[r2SCAN] SnInP₁₄ (space group Pnma, No. 62): DOS at EF with SOC = 0.34 per eV per atom
[r2SCAN+U] Ti5O9 (space group P-1): stiffness matrix element C24 = -15.0 GPa, stiffness matrix element C25 = -7.1 GPa, stiffness matrix element C26 = 1.1 GPa, stiffness matrix element C34 = -3.5 GPa, stiffness matrix element C35 = 3.3 GPa, stiffness matrix element C36 = -16.7 GPa
[r2SCAN] SrLaGe4 (space group I-4m2) (remark: metallic, and in good metals electrons carry most of the heat): κel at 300 K from the Wiedemann–Franz relation = 8.7 W m-1 K-1, bulk modulus divided by modulus of rigidity = 2.09, longitudinal wave velocity = 4.10 km/s, vt = 2.22 km/s, average acoustic velocity = 2.47 km/s, Debye temperature (ΘD) = 253 K, κ_min = 0.56 W m-1 K-1
[r2SCAN] Mg6Al7 (space group R-3m): number of interstitial electrons per formula unit = 0.35
[r2SCAN] Ba2Co5Ge4 (space group C2/m): heat of formation = -0.27 eV atom⁻¹
[r2SCAN] ZnRhNiHf (space group I-4m2, No. 119): stiffness matrix element C11 = 228 GPa, stiffness matrix element C12 = 155 GPa, stiffness matrix element C13 = 159 GPa, stiffness matrix element C33 = 244 GPa, stiffness matrix element C44 = 92.6 GPa, stiffness matrix element C66 = 114 GPa
[r2SCAN+U] TaCrGaO₆ (space group P4₂nm, No. 102): width of the fully spin-polarized energy window below the VBM = 0.25 eV, energy of the other spin channel's band edge above the conduction band minimum = 1.76 eV
[r2SCAN] AlGaNi₄Ti₂ (space group P-3m1, No. 164): unscreened free-electron (Drude) plasma energy = 4.03 eV, smallest eigenvalue of the unscreened plasma frequency tensor = 3.33 eV, lowest plasmon excitation energy = 15.39 eV, total solar absorptance of an opaque surface = 46 %, T_lum (film thickness 10 nm) = 16 %, width of the hyperbolic region = 0.00 eV